Simulation summary

## CdK2PPbSb in Pc, #7, 2/2 superlattice
PET-OMAD-S (machine-learned potential) results
V/N: 34.0 A^3/atom

## Bi2SeTe2, sheet, two layers, parallel, Te over Se
r²SCAN+D3(BJ) results
calculated E_gap: 0.80 eV